{"compound": "Sr2SbBr", "space_group": "I41/amd", "method": "SevenNet-0 (machine-learned potential)", "GH [GPa]": 14.31, "Hill-averaged Young's modulus [GPa]": 38.60, "elastic constant C11 [GPa]": 79.22, "elastic constant C12 [GPa]": 27.50, "elastic constant C13 [GPa]": 25.13, "elastic constant C33 [GPa]": 70.23}